Computed values

Compound	Case	Functional	Remark	Static dielectric constant perpendicular to c at fixed strain	Static dielectric constant along c at fixed strain
wurtzite-type Al₀.₈₃Sc₀.₁₇N with gallium substituted on 50% of the cation sites	no applied stress, one SQS realization with cell contents Ga₂₄Al₁₆Sc₈N₄₈	PBEsol	-	10.08	11.88
wurtzite GaN with Zn on 16.7% of the cation sites and Sn on 16.7% of the cation sites	stress-free, one quasi-random Ga32Zn8Sn8N48 cell	PBEsol	not checked against measurements; the gap is narrow, which makes responses unsure	12.19	13.44
w-ZnO containing uncompensated V_O at 2.08% of the O sites	Zn₄₈O₄₇ supercell, zero stress	r2SCAN+rVV10	not checked against measurements	8.99	9.76
wz-Al₀.₇₅Sc₀.₂₅N:Zn,Hf with 4.17% Zn and 4.17% Hf as percentages of all cation sites	no applied stress, one SQS realization with cell contents Al₃₂Sc₁₂Hf₂Zn₂N₄₈	r2SCAN	-	9.46	12.71
wurtzite-type Zn₀.₆₇Mg₀.₃₃O substituted with lithium on 8.33% of the cation sites and compensating oxygen vacancies on 4.17% of the oxygen sites	no applied stress, one SQS realization with cell contents Zn₂₈Mg₁₆Li₄O₄₆	LDA	not checked against measurements	7.34	8.31
wurtzite GaN with Mg on 16.7% of the cation sites and Zr on 16.7% of the cation sites	stress-free, one quasi-random Ga32Mg8Zr8N48 cell	PBEsol	not checked against measurements	11.37	14.30
wurtzite AlN with La on 8.33% of the cation sites	(0001) film at -2% biaxial strain, one quasi-random Al44La4N48 cell	LDA	not checked against measurements	9.64	11.54
wurtzite GaN with titanium substituted on 18.8% of cation sites and a compensating cation-vacancy concentration of 6.25% of cation sites	no applied stress, one SQS realization with cell contents Ga₃₆Ti₉N₄₈	r2SCAN+rVV10	not checked against measurements	10.56	12.66